DFT results

With HSE06 with spin–orbit coupling, we obtain for hole-type charge carriers in cubic Pt2La2O7 [Fd-3m, No. 227] (remark: The holes are so heavy that they may hop rather than move in bands, which the calculation assumes) a Seebeck coefficient S at T = 600 K and doping concentration 1e+18 cm⁻³ of 854 μV K⁻¹, a Seebeck coefficient S at T = 600 K and doping concentration 1e+19 cm⁻³ of 656 μV K⁻¹, a Seebeck coefficient S at T = 600 K and doping concentration 1e+20 cm⁻³ of 458 μV K⁻¹ and a Seebeck coefficient S at T = 600 K and doping concentration 1e+21 cm⁻³ of 259 μV K⁻¹.
Calculations on orthorhombic HgCu2GeTe2S2 [Fmm2, No. 42] with r²SCAN yield a D(EF) with spin-orbit interaction of 0.008 per eV per atom.
Calculations on Hg 4f7/2 core-level photoemission in cubic Hg3MgTe4 [P-43m, No. 215] with HSE06 yield a binding energy relative to the valence band maximum of 98.45 eV.
With r2SCAN and r2SCAN+rVV10, we obtain for hexagonal bismuth tellurium chloride [P63mc, No. 186] a largest linear electro-optic coefficient of 6.20 pm/V, a largest EO figure of merit n³r of 122 pm/V and a maximum n³r/ε with ε along the applied field of 6.81 pm/V.
With r²SCAN, we obtain for orthorhombic AlCuTeSe [I212121, No. 24] a refractive index na (E ∥ a) of 2.793, a refractive index nb (E ∥ b) of 2.808 and a refractive index for light polarized along the c axis of 2.798.
Calculations on β-stannous sulfide with r2SCAN with spin–orbit coupling (remark: The undoped crystal's own electrons and holes change the coefficient by 10 μV/K or more up to 10¹⁸ per cm³ at 600 K and up to 10¹⁹ at 900 K, and the second set's often at heavier doping and lower temperature too. Those values hang on the gap, and on giving electrons and holes the same relaxation time. r2SCAN usually makes a gap too narrow. HSE06 gives these bands a gap of 0.55 eV) yield an undoped electrical conductivity over relaxation time along the c axis at 300 K of 0.0058 ×10¹⁸ per Ω m s, an undoped electrical conductivity over relaxation time along the c axis at 600 K of 0.31 ×10¹⁸ per Ω m s and an undoped electrical conductivity over relaxation time along the c axis at 900 K of 1.5 ×10¹⁸ per Ω m s.
With r²SCAN, we obtain for orthorhombic ZnEu2BaO5 [Pnma, No. 62] (for T = 300 K) a κph ∥ a of 2.1 W m⁻¹ K⁻¹, a κL,b of 3.0 W m⁻¹ K⁻¹ and a κL along c of 2.2 W m⁻¹ K⁻¹.
With r²SCAN, we obtain for rhombohedral Ga2SrP2 [R-3m, No. 166] an rms vibrational amplitude of strontium in the c direction at 298 K of 0.099 Å, an rms thermal displacement of Sr atoms normal to the c axis at 298 K of 0.085 Å, an rms vibrational amplitude of gallium in the c direction at 298 K of 0.083 Å, an rms thermal displacement of Ga atoms normal to the c axis at 298 K of 0.090 Å, an rms vibrational amplitude of phosphorus in the c direction at 298 K of 0.086 Å and an rms thermal displacement of P atoms normal to the c axis at 298 K of 0.078 Å.
With r²SCAN, we obtain for tetragonal Al8PdSc2 [P4/mmm, No. 123] an electron-phonon resistivity at 300 K of 11 micro-ohm cm.
With r²SCAN, we obtain for Cs2LiNd(BO3)2 [Pbcm] a Cs rms displacement from equilibrium along a, ⟨u_a²⟩^(1/2), at 298 K of 0.154 Å, a u_rms(Cs) along b at 298 K of 0.107 Å, an rms vibrational amplitude of cesium in the c direction at 298 K of 0.132 Å, a Li rms displacement from equilibrium along a, ⟨u_a²⟩^(1/2), at 298 K of 0.100 Å, a u_rms(Li) along b at 298 K of 0.127 Å and an rms vibrational amplitude of lithium in the c direction at 298 K of 0.107 Å.
Calculations on holes in Sc2Se3 [R-3] with r2SCAN with spin–orbit coupling (remark: The undoped crystal's own electrons and holes change the coefficient by 10 μV/K or more up to 10¹⁸ per cm³ at 900 K, and the second set's often at heavier doping and lower temperature too. Those values hang on the gap, and on giving electrons and holes the same relaxation time. r2SCAN usually makes a gap too narrow. HSE06 gives these bands a gap of 1.68 eV) yield a Seebeck coefficient S at T = 300 K and doping concentration 1e+18 cm⁻³ of 405 μV K⁻¹, a Seebeck coefficient S at T = 300 K and doping concentration 1e+19 cm⁻³ of 221 μV K⁻¹, a Seebeck coefficient S at T = 300 K and doping concentration 1e+20 cm⁻³ of 93 μV K⁻¹ and a Seebeck coefficient S at T = 300 K and doping concentration 1e+21 cm⁻³ of 32 μV K⁻¹.
With r2SCAN+rVV10, we obtain for monoclinic In3AsP2 [Cc, No. 9] a minimum indium–phosphorus bond distance d_min of 2.55 Å and a minimum indium–arsenic bond distance d_min of 2.62 Å.
With r2SCAN+rVV10, we obtain for trigonal Zn4CdTe5 [P3m1, No. 156] (for T = 300 K) a median phonon mean free path for heat conduction of 91 nm, a median phonon group velocity (heat-carrying modes) of 1.7 km/s and a median heat-carrier lifetime of 51 ps.
Calculations on Sr4Bi2S [Cmce] with HSE06 with spin–orbit coupling yield a 300 K thermoelectric power (TEP) without doping of -566 μV K⁻¹, a 600 K thermoelectric power (TEP) without doping of -362 μV K⁻¹ and a 900 K thermoelectric power (TEP) without doping of -271 μV K⁻¹.
With r²SCAN, we obtain for cubic ZnY2S4 [Fd-3m, No. 227] (for T = 600 K) a phonon frequency below which 50% of the heat is carried for a grain size of 100 nm of 53 cm⁻¹ and a phonon frequency below which 90% of the heat is carried for a grain size of 100 nm of 130 cm⁻¹.
Calculations on orthorhombic yttrium oxyorthogermanate [Pnma, No. 62] with r²SCAN yield a minimum germanium–oxygen bond distance d_min of 1.74 Å and a minimum yttrium–oxygen bond distance d_min of 2.27 Å.
Calculations on tetragonal Ga2SbP [P-4m2, No. 115] with r2SCAN+rVV10 and r2SCAN yield an average ħω_LO of 38 meV.
Calculations on orthorhombic Sc3O2F5 [Pnma, No. 62] with r²SCAN yield a lattice vibrational free energy at 50 K of 62 meV atom⁻¹, a lattice vibrational free energy at 100 K of 61 meV atom⁻¹, a lattice vibrational free energy at 200 K of 54 meV atom⁻¹, a lattice vibrational free energy at 298 K of 38 meV atom⁻¹, a lattice vibrational free energy at 600 K of -46 meV atom⁻¹ and a lattice vibrational free energy at 1000 K of -213 meV atom⁻¹.
With r2SCAN with spin–orbit coupling, we obtain for holes in Ba2P2TeO9 [P-1] a Seebeck coefficient S at T = 300 K and doping concentration 1e+18 cm⁻³ of 686 μV K⁻¹, a Seebeck coefficient S at T = 300 K and doping concentration 1e+19 cm⁻³ of 487 μV K⁻¹, a Seebeck coefficient S at T = 300 K and doping concentration 1e+20 cm⁻³ of 289 μV K⁻¹ and a Seebeck coefficient S at T = 300 K and doping concentration 1e+21 cm⁻³ of 89 μV K⁻¹.
Calculations on electrons in Sr7CaPd2O12 [R32] with r2SCAN with spin–orbit coupling yield a Seebeck coefficient S at T = 300 K and doping concentration 1e+18 cm⁻³ of -759 μV K⁻¹, a Seebeck coefficient S at T = 300 K and doping concentration 1e+19 cm⁻³ of -561 μV K⁻¹, a Seebeck coefficient S at T = 300 K and doping concentration 1e+20 cm⁻³ of -364 μV K⁻¹ and a Seebeck coefficient S at T = 300 K and doping concentration 1e+21 cm⁻³ of -174 μV K⁻¹.
When CdSe (P63mc) is measured, the linear thermal expansion coefficient is 4.4 10⁻⁶/K (wurtzite, in the basal plane, 300 K) and the linear thermal expansion coefficient is 2.45 10⁻⁶/K (wurtzite, along c, 300 K). Calculations on wurtzite CdSe [P63mc] with r2SCAN+rVV10 yield a coefficient of thermal expansion (CTE) in the a direction at 300 K of 3.5 ×10⁻⁶ K⁻¹, an axial thermal expansivity (1/b)(db/dT) at 300 K of 3.5 ×10⁻⁶ K⁻¹ and a c-axis CTE at 300 K of 2.6 ×10⁻⁶ K⁻¹.
Calculations on rhombohedral BiTlPo2 [R-3m, No. 166] (for T = 300 K) with r2SCAN+rVV10 yield a phonon frequency below which 50% of the heat is carried for a grain size of 100 nm of 30 cm⁻¹ and a phonon frequency below which 90% of the heat is carried for a grain size of 100 nm of 69 cm⁻¹.
Calculations on tetragonal AlGaBaTe4 [P4/nbm, No. 125] (for T = 300 K) with r2SCAN+rVV10 yield a grain-interior phonon thermal conductivity parallel to a at 100 nm grain size of 1.0 W m⁻¹ K⁻¹, a single-grain lattice thermal conductivity κl (b axis, 100 nm grain) of 1.0 W m⁻¹ K⁻¹ and a single-grain lattice thermal conductivity κl (c axis, 100 nm grain) of 1.6 W m⁻¹ K⁻¹.
With r2SCAN with spin–orbit coupling, we obtain for MgAgAs-type SnAuHo (remark: The undoped crystal's own electrons and holes change the coefficient by 10 μV/K or more up to 10²⁰ per cm³ at 300 K, up to 10²⁰ at 600 K and up to 10²⁰ at 900 K, and the second set's often at heavier doping and lower temperature too. Those values, of which some even have their sign reversed, hang on the overlap, and on giving electrons and holes the same relaxation time. r2SCAN can close a real gap. In the DFT code and without spin-orbit coupling, HSE06 gives these bands a gap of 0.21 eV) an undoped conductivity σ divided by scattering time τ at 300 K of 5.1 ×10¹⁸ per Ω m s, an undoped conductivity σ divided by scattering time τ at 600 K of 9.6 ×10¹⁸ per Ω m s and an undoped conductivity σ divided by scattering time τ at 900 K of 15 ×10¹⁸ per Ω m s.